Computed values

Q: What does r²SCAN+D3(BJ) give for C$_{10}$Br$_8$N$_2$ in P2$_1$/c (at 2 GPa)?
A: The volume per atom is 18.3 Å³ per atom.

Task: estimate the r2SCAN result for the Nb-Al-Sn compound Nb$_6$AlSn in Pm$\bar{3}$.
Answer: volume per atom 18.0 Å³ per atom

Task: estimate the MS1 result for MnCo in Pm-3m (+4.5% uniaxial strain along [001]).
Answer: volume per atom 11.5 Å³ per atom

Q: What does PBEsol give for ordered Cs$_{0.5}$K$_{0.5}$O$_4$Br$_{0.5}$Cl$_{0.5}$ in R3m?
A: The volume per atom is 17.9 Å³ per atom.